{"formula": "rhombohedral LuHCl", "sg": "R-3m, #166", "case": "freestanding sheet, 3-layer stack", "xc": "rVV10", "DOS near EF (about ±0.2 eV) [states/eV per atom]": 0.145}
{"formula": "L21 AlMn2Ti", "case": "(110) surface, 10.4 Å thick layer", "xc": "DFT (r2SCAN)", "remark": "doubtful", "DOS near EF (about ±0.2 eV) [states/eV per atom]": 0.591, "spin polarization near the Fermi level [%]": -19.43, "highest spin magnetic moment among all atomic sites [Bohr magnetons]": 3.521}
{"formula": "NbPt2", "case": "(110) film, about 10 Å thick, with Ta for the outermost Nb", "xc": "DFT (r2SCAN)", "DOS near EF (about ±0.2 eV) [states/eV per atom]": 0.536}
{"formula": "monoclinic Sc5S6", "sg": "C2/m, #12", "case": "(010) surface, 16.3 Å thick layer", "xc": "DFT (PBEsol)", "DOS near EF (about ±0.2 eV) [states/eV per atom]": 0.442}
{"formula": "Ti5Ru4Pd", "sg": "P4/mmm", "xc": "hybrid DFT (HSE06)", "DOS near EF (about ±0.2 eV) [states/eV per atom]": 0.506}
{"formula": "tetragonal Al5Rh4Ru", "sg": "P4/mmm, #123", "case": "(110) surface, 6.3 Å thick layer", "xc": "BEEF-vdW", "DOS near EF (about ±0.2 eV) [states/eV per atom]": 0.531}
{"formula": "tetragonal AlCuCr", "sg": "P4/nmm, #129", "case": "(110) surface, 8.3 Å thick layer", "xc": "r²SCAN+rVV10", "DOS near EF (about ±0.2 eV) [states/eV per atom]": 0.539}
{"formula": "tetragonal Bi4SnSc5", "sg": "I4/m, #87", "case": "(110) surface, 19.8 Å thick layer", "xc": "hybrid DFT (HSE06)", "DOS near EF (about ±0.2 eV) [states/eV per atom]": 0.276}
{"formula": "rhombohedral Co3Fe4", "sg": "R-3m, #166", "xc": "BEEF-vdW", "DOS near EF (about ±0.2 eV) [states/eV per atom]": 0.632, "spin polarization near the Fermi level [%]": -56.94, "highest spin magnetic moment among all atomic sites [Bohr magnetons]": 2.740}
{"formula": "hexagonal Rh3Ru", "sg": "P6_3/mmc, #194", "case": "(0001) surface, 4.3 Å thick layer", "xc": "HISS", "remark": "doubtful", "DOS near EF (about ±0.2 eV) [states/eV per atom]": 0.894}
{"formula": "cubic HgTb", "sg": "Pm-3m, #221", "xc": "hybrid DFT (HSE06)", "DOS near EF (about ±0.2 eV) [states/eV per atom]": 0.630, "spin polarization near the Fermi level [%]": 25.11, "highest spin magnetic moment among all atomic sites [Bohr magnetons]": 6.314}
{"formula": "CuPt2Co", "case": "(110)-oriented film, thickness ~8 Å, Al replacing the outermost Co atoms", "xc": "DFT (LDA)", "DOS near EF (about ±0.2 eV) [states/eV per atom]": 0.829, "spin polarization near the Fermi level [%]": -38.99, "highest spin magnetic moment among all atomic sites [Bohr magnetons]": 1.834}